DFT results

formula  space group  system  method  mean density of states in a window of roughly ±0.4 eV centred on EF [states/eV per atom]
HfWTi3C5  R3m  neutral Ti-on-Hf antisite, 40-atom cell  HSE  0.177